{"formula": "Lu2O2(O2)", "sg": "C2/m", "case": "self-trapped electron polaron", "xc": "r2SCAN", "self-trapping energy [eV]": 2.67, "energy level below the conduction band minimum [eV]": 4.18, "strain energy of the distorted lattice [eV]": 1.51, "hopping barrier [eV]": 0.88}